Simulation summary

Cu2Ta4O11 (copper tantalum oxide) (space group No. 15), (100) slab by r2SCAN+U → surface energy γ 1.1 J/m^2
Rb3Ta5O14 (rubidium tantalum oxide) (space group No. 189) by r2SCAN → magnetic moment per atom 0.0 μB per atom
Cu(NO3)2 (cupric nitrate) (space group No. 43), (010) slab by r2SCAN+U+rVV10 → surface energy γ 0.2 J/m^2
NiHf(BO3)2 (space group P2/c), neutral O vacancy by r2SCAN+U → total magnetic moment change ΔM upon vacancy formation 0.00 μ_B